formula & case & method & remark & molecular adsorption energy (negative if bound) [eV] \\
\hline
bare W(110) & tetrakis(dimethylamido)hafnium adsorbed on a full inhibitor layer of phenylphosphonic acid (bound by PhPO3H2 → PC6H6O3* + ½ H2; 2.0 per nm²), less one molecule per cell,, 1.48 nm² cell & rev-vdW-DF2//r²SCAN+rVV10 & not checked against measurements & -1.98 \\
a-HfO2 (6.7 OH/nm²) & tricarbonyl(trimethylenemethane)ruthenium adsorbed on a full inhibitor layer of butanethiol (bound by BuSH + OH* → C4H9S* + H2O; 3.3 per nm²), less one molecule per cell,, simulation cell cross-section 1.19 nm² & r²SCAN+rVV10 & not checked against measurements; one patch of a glass that a learned potential made & -0.68 \\
clean Cu(111) surface & dicarbonyl(cyclopentadienyl)(ethyl)ruthenium adsorbed on a full inhibitor layer of aniline (bound by aniline → C6H6N* + ½ H2; 5.4 per nm²), simulation cell cross-section 1.48 nm² & optB88-vdW//r²SCAN+rVV10 & not checked against measurements & -0.63 \\
(2×2) oxygen-covered Ru(0001) surface (¼ ML in threefold hcp sites) & tricarbonyl(trimethylenemethane)ruthenium adsorbed on a full inhibitor layer of aniline (bound by aniline → C6H6N* + ½ H2; 4.0 per nm²), simulation cell cross-section 1.76 nm² & rev-vdW-DF2//r²SCAN+rVV10 & not checked against measurements & -0.37 \\
bare TiN(100) & MoCl5 adsorbed on a full inhibitor layer of 2,2,6,6-tetramethyl-3,5-heptanedione (enol) (bound by Hthd → C11H19O2* + ½ H2; 1.7 per nm²), less one molecule per cell,, 1.78 nm² cell & rev-vdW-DF2//r²SCAN+rVV10 & not checked against measurements; its electronic state is in doubt & -5.81 \\
amorphous SiO2 with 4.1 OH per nm² & Mo(CO)6 adsorbed on a full inhibitor layer of (dimethylamino)dimethyl(octyl)silane (bound by SiMe2(nOct)(NMe2) + H* → SiC10H23* + C2H7N; 2.8 per nm²), less one molecule per cell,, 1.45 nm² cell & r²SCAN+rVV10 & not checked against measurements; a better pose may have been missed; one patch of a glass that a learned potential made; the reference layer relaxed to a lower form; the slab has a lower form & -0.52 \\
clean Mo(110) surface & MoO2Cl2 adsorbed on a full inhibitor layer of (dimethylamino)dimethyl(3,3,3-trifluoropropyl)silane (bound by SiMe2(C2H4CF3)(NMe2) → SiC7H15NF3* + ½ H2; 2.0 per nm²), less one molecule per cell,, simulation cell cross-section 1.54 nm² & r²SCAN+rVV10 & not checked against measurements & -5.57 \\
amorphous Si3N4 with 4.3 F and 4.3 NH per nm² & methoxo(methyl)bis(methylcyclopentadienyl)hafnium adsorbed, 1.16 nm² cell & ωB97M-V//r²SCAN+rVV10 & not checked against measurements; one patch of a glass that a learned potential made; the slab has a lower form & -1.15 \\